Simulation summary

Within r2SCAN, RbBiCu2F8 (I422) is found to have a calculated direct gap E_g^dir of 2.36 eV and a calculated E_gap with SO coupling of 2.07 eV.

Within r2SCAN, TiPtCuGa (F-43m) is found to have a n(Ti 3d) per atom summed over filled states of 2.9, a barycentre of the filled part of the Ti 3d band referenced to the Fermi energy of -2.38 eV, a n(Pt 5d) per atom summed over filled states of 8.9, a barycentre of the filled part of the Pt 5d band referenced to the Fermi energy of -4.30 eV, a n(Cu 3d) per atom summed over filled states of 9.7 and a barycentre of the filled part of the Cu 3d band referenced to the Fermi energy of -3.30 eV.

Within HSE06, Ca5Al2As6 (Pbam) is found to have a calculated direct gap E_g^dir of 0.95 eV and a calculated E_gap with SO coupling of 0.94 eV.

Mn2NbGa (P4/mmm) was studied in r2SCAN, where its mean atoms-in-molecules (AIM) basin volume for Mn equals 14.0 Å³, its mean atoms-in-molecules (AIM) basin volume for Nb equals 16.0 Å³ and its mean atoms-in-molecules (AIM) basin volume for Ga equals 16.8 Å³.